Computed values

* AlMn5 [Cmmm, No. 65]: r²SCAN formation energy from the elements -0.1 eV/atom
* InZn4Au3La2 [P-4m2, No. 115]: r²SCAN formation energy from the elements -0.6 eV/atom
* In5Ru2Hf4 [P2/m, No. 10]: r²SCAN formation energy from the elements -0.4 eV/atom
* SrY4Pd5 [P4/mmm]: r²SCAN formation energy from the elements -0.8 eV/atom
* Pu7AsCl12 [R-3]: r²SCAN+U formation energy from the elements -2.2 eV/atom
* AlAgAu2 [P4/mmm, No. 123]: r²SCAN formation energy from the elements -0.2 eV/atom
* Ni12Fe3Si [P4/mmm, No. 123]: r²SCAN formation energy from the elements -0.2 eV/atom
* CoFeY2Ge4 [Amm2, No. 38]: r²SCAN formation energy from the elements -0.5 eV/atom
* AlIr2La2 [C2/c, No. 15]: r²SCAN formation energy from the elements -0.9 eV/atom
* Ga6Co6Hf [Immm, No. 71]: r²SCAN formation energy from the elements -0.3 eV/atom
* CsKZrS3 [C2/c]: r²SCAN+rVV10 formation energy from the elements -1.7 eV/atom
* SnInHf4 [Cmmm, No. 65]: r²SCAN formation energy from the elements -0.3 eV/atom
* Fe3Ta4 [P6/mmm, No. 191]: r²SCAN formation energy from the elements -0.1 eV/atom
* SnRu5Hf4 [P4/mmm, No. 123]: r²SCAN formation energy from the elements -0.7 eV/atom
* Rb2CmCl5 [Pnma, No. 62]: r²SCAN+rVV10 formation energy from the elements -2.5 eV/atom
* ordered Hf0.75Zr0.25Bi [Pmmn, No. 59]: r²SCAN+rVV10 formation energy from the elements -0.3 eV/atom
* AuNaRbH3 [P63/mmc, No. 194]: r²SCAN formation energy from the elements -0.2 eV/atom
* Rb3Sc3HfS8 [R-3m]: r²SCAN+rVV10 formation energy from the elements -2.0 eV/atom
* Sn4IrNi2 [C2/m, No. 12]: r²SCAN formation energy from the elements -0.2 eV/atom
* Ca2Ag7In12 [P-6]: r²SCAN formation energy from the elements -0.2 eV/atom
* ScRuRhGa [F-43m]: r²SCAN formation energy from the elements -0.8 eV/atom
* InSn4Te5 [Immm]: r²SCAN+rVV10 formation energy from the elements -0.3 eV/atom
* AgRhLa2 [P21/m, No. 11]: r²SCAN formation energy from the elements -0.6 eV/atom
* Na3Cd2SbS6 [C2/m]: r²SCAN formation energy from the elements -0.9 eV/atom
* TaGdBa2O6 [Fm-3m, No. 225]: r²SCAN formation energy from the elements -3.4 eV/atom
* CoMg14CaO16 [P4/mmm, No. 123]: r²SCAN+U formation energy from the elements -2.9 eV/atom
* ordered Mg0.5Zn0.5 [Cmmm, No. 65]: r²SCAN formation energy from the elements -0.1 eV/atom [experimental value: MgZn (phase not stated): formation enthalpy -17.6 kJ/mol, or -0.0912 eV/atom]
* C15H17NO4 [P-1]: r²SCAN+rVV10 formation energy from the elements -0.3 eV/atom
* Al6PtSr [P4/mmm, No. 123]: r²SCAN formation energy from the elements -0.5 eV/atom
* Pr2Tl [Pmmn]: r²SCAN formation energy from the elements -0.4 eV/atom
* Rh2TlNa3O6 [C2/m, No. 12]: r²SCAN formation energy from the elements -1.3 eV/atom
* FrTl4F5 [C2/m]: r²SCAN formation energy from the elements -2.0 eV/atom